Calculated properties

crystal; case; functional; remark; result
bare Pt(111); ordered monolayer of the carboxylic acid C13H10O2 (R-COOH → RCOO* + ½ H2, R = biphenyl-4-yl), 3.75 molecules per nm², 1 per cell; optB88-vdW on rev-vdW-DF2 geometries; not checked against measurements; reaction energy per molecule (from the uncoated surface and the gas, negative if favourable) -1.09 eV
unpassivated (010) face of β-Ga2O3; ordered monolayer of the sulfonic acid C18H38O3S (R-SO3H → RSO3* + H*, R = octadecyl, H* on a surface anion), packing density 2.91 molecules/nm², 2 per supercell; optB88-vdW on rev-vdW-DF2 geometries; "not checked against measurements; the uncoated surface has a lower, rebuilt form"; reaction energy per molecule (from the uncoated surface and the gas, negative if favourable) -5.02 eV
bare Re(0001); ordered monolayer of the carboxylic acid C19H38O2 (R-COOH → RCOO* + ½ H2, R = octadecyl), 5.08 molecules per nm², 1 per cell; BEEF-vdW on rev-vdW-DF2 geometries; not checked against measurements; "reaction energy per molecule (from the uncoated surface and the gas, negative if favourable) -2.06 eV; work function of the uncoated surface 5.23 eV"
bare (10-10)-oriented AlN surface; ordered monolayer of the phosphonic acid C2H7O3P (R-PO(OH)2 → RPO3H* + H*, R = ethyl, H* on a surface anion), packing density 2.59 molecules/nm², 2 per supercell; rev-vdW-DF2; "not checked against measurements; protons moved, so the layer isn't quite the equation's product"; "reaction energy per molecule (from the uncoated surface and the gas, negative if favourable) -6.57 eV; reaction energy per area (from the uncoated surface and the gas, negative if favourable) -17.0 eV/nm²"
unmodified WO3(001) in the monoclinic phase; ordered monolayer of the phosphonic acid C6H2F5O3P (R-PO(OH)2 → RPO3H* + H*, R = pentafluorophenyl, H* on a surface anion), packing density 3.69 molecules/nm², 2 per supercell; r2SCAN+rVV10 on rev-vdW-DF2 geometries; "not checked against measurements; protons moved, so the layer isn't quite the equation's product"; reaction energy per molecule (from the uncoated surface and the gas, negative if favourable) -2.42 eV
bare CoSi2(111), ending in a Si-Co-Si trilayer; ordered monolayer of the amine C4H11N (R-NH2 → RNH2*, R = butyl), packing density 4.1 molecules/nm², 2 per supercell; optB88-vdW on rev-vdW-DF2 geometries; "not checked against measurements; not every molecule is bonded to the surface"; reaction energy per molecule (from the uncoated surface and the gas, negative if favourable) -1.12 eV
hydroxylated monoclinic HfO2(-111), with 2.3 terminal OH and 2.3 bridging OH per nm²; ordered monolayer of the silanetriol C18H40O3Si (O-H* + R-Si(OH)3 → O-Si(OH)2R* + H2O, R = octadecyl), 4.58 molecules per nm², 2 per cell; optB88-vdW on rev-vdW-DF2 geometries; "not checked against measurements; the silanes aren't cross-linked"; reaction energy per molecule (from the uncoated surface and the gas, negative if favourable) -3.10 eV
bare WC(0001), ending in W; ordered monolayer of the thiol C8H18S (R-SH → RS* + ½ H2, R = octyl), packing density 4.55 molecules/nm², 1 per supercell; BEEF-vdW on rev-vdW-DF2 geometries; not checked against measurements; "reaction energy per molecule (from the uncoated surface and the gas, negative if favourable) -2.49 eV; work function of the uncoated surface 5.09 eV"
bare tetragonal SrTiO3(001), TiO2-ended; ordered monolayer of the alcohol C8H18O (R-OH → RO* + H*, R = octyl, H* on a surface anion), packing density 4.95 molecules/nm², 3 per supercell; rev-vdW-DF2; not checked against measurements; "reaction energy per molecule (from the uncoated surface and the gas, negative if favourable) -1.87 eV; reaction energy per area (from the uncoated surface and the gas, negative if favourable) -9.3 eV/nm²"
unpassivated (110) face of rutile-structured SnO2; ordered monolayer of the carboxylic acid C12H22O2 (R-COOH → RCOO* + H*, R = undec-10-enyl, H* on a surface anion), packing density 2.33 molecules/nm², 1 per supercell; rev-vdW-DF2; "not checked against measurements; sensitive to the slab's thickness"; "reaction energy per molecule (from the uncoated surface and the gas, negative if favourable) -3.26 eV; reaction energy per area (from the uncoated surface and the gas, negative if favourable) -7.6 eV/nm²"
bare Ni(111); ordered monolayer of the amine C12H27N (R-NH2 → RNH2*, R = dodecyl), 5.5 molecules per nm², 2 per cell; BEEF-vdW on rev-vdW-DF2 geometries; not checked against measurements; "reaction energy per molecule (from the uncoated surface and the gas, negative if favourable) -1.04 eV; work function of the uncoated surface 5.28 eV"
unpassivated (110) face of rutile-structured GeO2; ordered monolayer of the sulfonic acid C18H38O3S (R-SO3H → RSO3* + H*, R = octadecyl, H* on a surface anion), packing density 2.8 molecules/nm², 1 per supercell; r2SCAN+rVV10 on rev-vdW-DF2 geometries; "not checked against measurements; sensitive to the slab's thickness"; reaction energy per molecule (from the uncoated surface and the gas, negative if favourable) -4.10 eV
(111) face of bare palladium; ordered monolayer of the phosphonic acid C4H11O3P (R-PO(OH)2 → RPO3H* + ½ H2, R = butyl), packing density 3.81 molecules/nm², 1 per supercell; optB88-vdW on rev-vdW-DF2 geometries; "not checked against measurements; r2SCAN+rVV10's magnetism here may be an artefact"; reaction energy per molecule (from the uncoated surface and the gas, negative if favourable) -1.54 eV
bare Ti(0001); ordered monolayer of the carboxylic acid C7H6O2 (R-COOH → RCOO* + ½ H2, R = phenyl), 3.37 molecules per nm², 1 per cell; optB88-vdW on rev-vdW-DF2 geometries; "not checked against measurements; r2SCAN+rVV10's magnetism here may be an artefact; a carboxylate has bent over, and binds through its carbon too; without spin, though the layer may be magnetic"; reaction energy per molecule (from the uncoated surface and the gas, negative if favourable) -5.41 eV
bare (110)-oriented RuAl surface; ordered monolayer of the carboxylic acid C11H5F17O2 (R-COOH → RCOO* + ½ H2, R = 1H,1H,2H,2H-perfluorodecyl), packing density 2.66 molecules/nm², 1 per supercell; BEEF-vdW on rev-vdW-DF2 geometries; "not checked against measurements; r2SCAN+rVV10's magnetism here may be an artefact"; "reaction energy per molecule (from the uncoated surface and the gas, negative if favourable) -1.91 eV; work function of the uncoated surface 4.91 eV"
bare (100)-oriented MgO surface; ordered monolayer of the thiol C6H6S (R-SH → RS* + H*, R = phenyl, H* on a surface anion), packing density 3.79 molecules/nm², 2 per supercell; rev-vdW-DF2; "not checked against measurements; protons moved, so the layer isn't quite the equation's product"; "reaction energy per molecule (from the uncoated surface and the gas, negative if favourable) -0.85 eV; reaction energy per area (from the uncoated surface and the gas, negative if favourable) -3.2 eV/nm²"
(111) face of bare iridium; ordered monolayer of the thiol C10H5F17S (R-SH → RS* + ½ H2, R = 1H,1H,2H,2H-perfluorodecyl), packing density 3.14 molecules/nm², 2 per supercell; r2SCAN+rVV10 on rev-vdW-DF2 geometries; "not checked against measurements; a thicker slab probably binds a little more strongly"; reaction energy per molecule (from the uncoated surface and the gas, negative if favourable) -2.72 eV
bare (100)-oriented TiN surface; ordered monolayer of the alkyne C8H6 (R-C≡CH → RCC* + ½ H2, R = phenyl), packing density 4.48 molecules/nm², 2 per supercell; optB88-vdW on rev-vdW-DF2 geometries; not checked against measurements; reaction energy per molecule (from the uncoated surface and the gas, negative if favourable) -0.91 eV
bare β-Mo2N(001); ordered monolayer of the amine C8H19N (R-NH2 → RNH2*, R = octyl), 5.54 molecules per nm², 1 per cell; BEEF-vdW on rev-vdW-DF2 geometries; "not checked against measurements; r2SCAN+rVV10's magnetism here may be an artefact; the uncoated surface has a lower, rebuilt form"; reaction energy per molecule (from the uncoated surface and the gas, negative if favourable) -1.07 eV
(10-10) face of bare ruthenium; ordered monolayer of the phosphonic acid C12H27O3P (R-PO(OH)2 → RPO3H* + ½ H2, R = dodecyl), packing density 4.36 molecules/nm², 1 per supercell; r2SCAN+rVV10 on rev-vdW-DF2 geometries; not checked against measurements; "reaction energy per molecule (from the uncoated surface and the gas, negative if favourable) -3.53 eV; work function of the uncoated surface 4.83 eV"
(111) face of bare aluminum; ordered monolayer of the phosphonic acid C10H6F17O3P (R-PO(OH)2 → RPO3H* + ½ H2, R = 1H,1H,2H,2H-perfluorodecyl), packing density 2.42 molecules/nm², 1 per supercell; rev-vdW-DF2; "not checked against measurements; a thicker slab binds a little more weakly"; "reaction energy per molecule (from the uncoated surface and the gas, negative if favourable) -3.08 eV; reaction energy per area (from the uncoated surface and the gas, negative if favourable) -7.5 eV/nm²"
bare ZrN(100); ordered monolayer of the carboxylic acid C7H6O2 (R-COOH → RCOO* + ½ H2, R = phenyl), 3.18 molecules per nm², 1 per cell; optB88-vdW on rev-vdW-DF2 geometries; not checked against measurements; reaction energy per molecule (from the uncoated surface and the gas, negative if favourable) -3.45 eV
bare (10-10)-oriented GaN surface; ordered monolayer of the thiol C2H6S (R-SH → RS* + H*, R = ethyl, H* on a surface anion), packing density 2.43 molecules/nm², 2 per supercell; rev-vdW-DF2; not checked against measurements; "reaction energy per molecule (from the uncoated surface and the gas, negative if favourable) -2.81 eV; reaction energy per area (from the uncoated surface and the gas, negative if favourable) -6.8 eV/nm²"
(111) face of bare rhodium; ordered monolayer of the thiol C6H5F9S (R-SH → RS* + ½ H2, R = 1H,1H,2H,2H-perfluorohexyl), packing density 2.68 molecules/nm², 1 per supercell; BEEF-vdW on rev-vdW-DF2 geometries; not checked against measurements; "reaction energy per molecule (from the uncoated surface and the gas, negative if favourable) -2.02 eV; work function of the uncoated surface 5.36 eV"